DFT results

CaGa4O7 in Pmn21 by r2SCAN meta-GGA → electron density-of-states effective mass 0.37 m₀, effective DOS N$_{c}$ (T = 300 K) 5.7e+18 cm⁻³, splitting between the lowest and second-lowest conduction bands 0.97 eV, hole eff. mass 5.3 m₀, valence band DOS mass 8.3 m₀, effective valence band density of states (300 K) 6e+20 cm⁻³
Rb2PaOCl5 in I4mm by r²SCAN+rVV10 shifted to the HSE06 gap → direct optical absorption onset E$_{onset}$ at 1 μm⁻¹ 5.41 eV, calculated blueshift of the absorption onset from the bandgap 0.22 eV, direct optical absorption onset E$_{onset}$ at 10 μm⁻¹ 5.77 eV, 589 nm absorption coefficient due to k-conserving transitions 0.00 per μm, ideal solar cell efficiency for a 0.5 μm thick absorber with direct absorption only 0.0 %
KEu(NH$_{2}$)$_{4}$ in C2/c, #15 by r2SCAN meta-GGA → calculated smallest valence-to-conduction band separation at the same k-point 0.46 eV
ScIrPdZn in F$\bar{4}$3m, #216 by r2SCAN meta-GGA → Drude plasma frequency 4.16 eV, rms Fermi velocity ⟨v_F²⟩^(1/2) 6.34 ×10⁵ m/s, ρ$_{0}$ × λ 18.9 ×10⁻¹⁶ Ω m²
RbMgMnCl$_{6}$ in C2, #5 by r²SCAN+U+rVV10 shifted to the HSE06 gap → 589 nm refractive index along an indicatrix axis inclined at 30° to a 1.54, refractive index at 589 nm at 32° to the c axis 1.84, index of refraction along b at a wavelength of 589 nm 1.88
GaHfTe in P4/nmm, #129 by r2SCAN meta-GGA → V$_{zz}$ at the Ga nucleus -9.65 ×10²¹ V/m², quadrupole asymmetry parameter for gallium 0.00, magnitude of the Ga quadrupole coupling constant 39.9 MHz, highest zero-field quadrupole resonance frequency of the Ga nuclei 19.9 MHz, V$_{zz}$ at the Hf nucleus -2.09 ×10²¹ V/m², quadrupole asymmetry parameter for hafnium 0.00
Sr$_{2}$Sc$_{2}$Ge$_{2}$O in I4/mmm, #139 by r2SCAN meta-GGA → V$_{zz}$ at the O nucleus -0.43 ×10²¹ V/m², quadrupole asymmetry parameter for oxygen 0.00, magnitude of the O quadrupole coupling constant 0.267 MHz, highest zero-field quadrupole resonance frequency of the O nuclei 0.080 MHz
Ba4N2IBr in R-3m by r²SCAN+rVV10 → mean Bader atomic volume of barium 27.9 Å3, mean Bader atomic volume of nitrogen 22.1 Å3, mean Bader atomic volume of iodine 45.8 Å3, mean Bader atomic volume of bromine 38.6 Å3
DyMn$_{6}$Sn$_{6}$ in P6/mmm, #191 by r2SCAN meta-GGA → 11 component of the elastic stiffness tensor in Voigt notation 120 GPa, 12 component of the elastic stiffness tensor in Voigt notation 22.8 GPa, 13 component of the elastic stiffness tensor in Voigt notation 33.7 GPa, 33 component of the elastic stiffness tensor in Voigt notation 173 GPa, 44 component of the elastic stiffness tensor in Voigt notation 46.5 GPa
Au$_{5}$Ga$_{2}$Sb$_{2}$ in P$\bar{1}$, #2 by r2SCAN meta-GGA → magnitude of the Sb quadrupole coupling constant 112 MHz, highest zero-field quadrupole resonance frequency of the Sb nuclei 31.8 MHz
V$_{2}$FeRu$_{3}$ in P4/mmm, #123 by r2SCAN meta-GGA → interband ε$_{2}$ at 3 eV 36, interband ε$_{2}$ at 5 eV 11
NaCu$_{2}$NbS$_{4}$ in Ama2, #40 by r2SCAN meta-GGA → bandgap pressure coefficient α$_{P}$ -80.8 meV/GPa, calculated dE_g/d ln V 0.88 eV, calculated a$_{V}$ (lowest direct gap) 0.67 eV, inverse volume compressibility 10.9 GPa
Ba$_{2}$AlS$_{4}$ in P2$_{1}$/m, #11 by r²SCAN+rVV10 → real part of the dielectric constant at a wavelength of 633 nm 2.5, optical dielectric constant (imaginary part, 633 nm) 0.37
MnAlIrO$_{6}$ in P$\bar{3}$1c, #163 by HSE06 hybrid DFT → calculated E$_{g}$ (one spin channel) 3.26 eV
Au$_{5}$Al$_{2}$Sn$_{2}$ in P$\bar{1}$, #2 by r2SCAN meta-GGA → hyperbolic bandwidth 0.00 eV, average interband contribution to Im(ε) in the 800–2500 nm range 56
Zn$_{2}$GaPN$_{4}$ in I$\bar{4}$, #82 by r2SCAN meta-GGA → bulk modulus K 200 GPa
K$_{2}$CdZnCl$_{6}$ in R$\bar{3}$, #148 by r²SCAN+rVV10 → V/N 24.6 Å^3/atom
Cs$_{2}$LiCrO$_{4}$ in Cc, #9 by HSE06 hybrid DFT → calculated smallest valence-to-conduction band separation at the same k-point 2.50 eV
Ta$_{2}$CuSi in Amm2, #38 by r2SCAN meta-GGA → 5d orbital population per Ta atom (occupied states) 4.2, occupied Ta 5d band center relative to the Fermi level -2.40 eV, 3d orbital population per Cu atom (occupied states) 9.6, occupied Cu 3d band center relative to the Fermi level -4.12 eV, 3p orbital population per Si atom (occupied states) 3.1, occupied Si 3p band center relative to the Fermi level -3.99 eV
Zr$_{2}$RuAl$_{3}$ in P6$_{3}$/mmc, #194 by r2SCAN meta-GGA (remark: metallic, and in good metals electrons carry most of the heat) → K/G 1.56, longitudinal elastic wave velocity (v$_{l}$) 6.76 km/s, shear-wave speed c$_{s}$ 3.97 km/s, mean acoustic wave velocity 4.40 km/s, Debye temperature θ$_{D}$ 509 K, amorphous limit of the lattice thermal conductivity 1.2 W/m·K
C$_{10}$H$_{12}$ClNO$_{2}$ in P$\bar{1}$, #2 by r²SCAN+rVV10 → bulk modulus K 12 GPa
Ba$_{2}$BeP$_{2}$ in Ibam, #72 by r²SCAN+rVV10 → electron mass parallel to the c-axis 0.18 m₀, effective electron mass in the a direction 0.70 m₀, electron effective mass along [010] 0.94 m₀
Cs2OsOCl5 in I4mm by r²SCAN+rVV10 → minimum Os–O interatomic distance 1.80 Å, minimum Os–Cl interatomic distance 2.34 Å, minimum Cs–Cl interatomic distance 3.47 Å
Na$_{2}$(NH$_{3}$)$_{3}$BC$_{3}$N$_{3}$ in Cmc2$_{1}$, #36 by r²SCAN+rVV10 shifted to the HSE06 gap → direct optical absorption onset E$_{onset}$ at 1 μm⁻¹ 3.53 eV, calculated blueshift of the absorption onset from the bandgap 0.28 eV, direct optical absorption onset E$_{onset}$ at 10 μm⁻¹ 4.18 eV, 589 nm absorption coefficient due to k-conserving transitions 0.00 per μm, ideal solar cell efficiency for a 0.5 μm thick absorber with direct absorption only 1.3 %